Computed values

Compound  System  Functional  Remark  Result
chain-C6 adsorbed on Al/Rh-terminated RhAl(110)  chain-C6: a chain of bare carbon atoms  rev-vdW-DF2  -  Bader net charge Q_ads -2.03 e; work-function difference between the surface with and without the adsorbate, one adsorbate per 1.01 nm² 0.05 eV; largest harmonic frequency of the adsorbed species 1915 cm^-1
single O2 molecule in an interstitial position in amorphous InGaZnO4 cooled from the melt at 3 K/ps  mean of void-adjacent sites  DD-PBE0  a learned potential made the glass; not checked against measurements, and a related check on crystals missed  effective two-electron correlation energy (U_eff) 0.22 eV